- Na2(OH)I [Cmcm]: DFT (PBE) density 1.96 g cm⁻³, energy above the lowest-energy combination of other phases 26 meV per atom, E_coh 3.05 eV per atom
- cubic dinitrogen tetroxide (nitrogen dioxide) [No. 204]: PBE+D3 density 1.76 g cm⁻³ [measured: density 1.979 g/cm³ (solid, 78 K)]
- SbAsCl2F6 [Pmmn]: r2SCAN+D4 density 3.39 g cm⁻³, energy above the lowest-energy combination of other phases 19 meV per atom
- CoRh [No. 123]: r2SCAN meta-GGA density 10.55 g cm⁻³, E_coh 5.06 eV per atom, D(E_F) 0.798 per eV per atom
- LaThTaO6 [Cc]: r2SCAN meta-GGA density 8.44 g cm⁻³, energy above the lowest-energy combination of other phases 29 meV per atom, E_coh 7.59 eV per atom
- CaNi2Rh [R-3m]: DFT (PBE) density 6.94 g cm⁻³, energy above the lowest-energy combination of other phases 36 meV per atom, E_coh 4.49 eV per atom, D(E_F) 1.24 per eV per atom
- Ba₂AgO₂Cl [No. 166]: r2SCAN+rVV10 density 4.87 g cm⁻³, energy above the lowest-energy combination of other phases 41 meV per atom, E_coh 4.70 eV per atom
- TiBeSi [No. 194]: r2SCAN meta-GGA density 3.74 g cm⁻³, energy above the lowest-energy combination of other phases -4 meV per atom, E_coh 4.94 eV per atom, D(E_F) 0.24 per eV per atom